Calculated properties

| Formula | Space group | Method | Result | experiment |
|---|---|---|---|---|
| C<sub>14</sub>H<sub>12</sub>Br<sub>2</sub>CoO<sub>6</sub> | C2/c | r2SCAN+rVV10 | electron occupation of the 2p subshell per oxygen atom 4.8; normalized first moment of the occupied O 2p projected density of states about the VBM -5.43 eV; electron occupation of the 4p subshell per bromine atom 5.0; normalized first moment of the occupied Br 4p projected density of states about the VBM -3.43 eV | - |
| TaTiGe<sub>2</sub>Sb<sub>2</sub> | P4mm | DFT-r2SCAN | avg. Bader vol. (Ti) 10.9 Å³; avg. Bader vol. (Ta) 15.6 Å³; avg. Bader vol. (Ge) 18.3 Å³; avg. Bader vol. (Sb) 25.1 Å³ | - |
| InZnRh<sub>2</sub> | P4/mmm | DFT-r2SCAN | shear modulus G 81.9 GPa; elastic modulus 214 GPa; Poisson ratio 0.31; density 10.8 g cm⁻³; bulk modulus under hydrostatic loading 184 GPa; universal anisotropic index 0.31 | - |
| Cu2OF2 | Fddd | r2SCAN+U | energy above the convex hull 70 meV per atom; density 4.14 g cm⁻³ | - |
| Zn<sub>4</sub>Au<sub>2</sub>Y | Cmmm | DFT-r2SCAN | ratio of absorption cross-section to particle volume for a small sphere suspended in water at wavelengths of 400 to 700 nm 16 μm²/μm³; ratio of absorption cross-section to particle volume for a small sphere suspended in water at wavelengths of 700 to 1350 nm 3.4 μm²/μm³ | - |
| Cu<sub>2</sub>Pd | I4/mmm | DFT-r2SCAN | average imaginary part of the interband relative permittivity (800–2500 nm) 25 | - |
| ZrBa<sub>4</sub>Se<sub>6</sub> | R-3c | r2SCAN+rVV10 | band-gap shift per unit pressure -23.4 meV/GPa; calculated band gap volume deformation potential 1.01 eV; calculated V(∂E<sub>g</sub>^dir/∂V) 1.18 eV; bulk modulus under hydrostatic loading 43.0 GPa | - |
| Au6In2Sb | P-3m1 | DFT-r2SCAN | bare Drude plasma energy 7.03 eV; lowest principal unscreened plasma frequency 5.83 eV; lowest plasmon energy 9.87 eV; LSPR quality factor −ε′/ε″ (λ = 633 nm) 0.92; solar absorptance of an opaque sample 21 %; fraction of daylight transmitted by a 10-nm-thick film 22 % | - |
| CuEuSmS<sub>3</sub> | Pnma | DFT-r2SCAN | electron occupation of the 3p subshell per sulfur atom 4.7; normalized first moment of the occupied S 3p projected density of states about the VBM -4.16 eV | - |
| Co<sub>5</sub>HfY<sub>4</sub> | P4/mmm | DFT-r2SCAN | ΔH<sub>f</sub> -0.1 eV per atom | - |
| NH4PO3 | P212121 | r2SCAN+rVV10 shifted to the HSE06 gap | static refractive index n(0) 1.54; clamped-ion dielectric permittivity ε(∞) 2.38; n at 589 nm 1.55; long-wavelength Δn 0.032; 589 nm birefringence 0.033; constringence 84 | NH4PO3 (monoclinic): refractive index = 1.49 (single crystal, at 589 nm, least principal value) |
| SrPbO<sub>2</sub>H<sub>2</sub>Br<sub>2</sub> | Cm | DFT-r2SCAN | nearest-neighbour O–H distance 0.97 Å; nearest-neighbour Pb–O distance 2.33 Å; nearest-neighbour Sr–O distance 2.49 Å; nearest-neighbour H–Br distance 2.84 Å | - |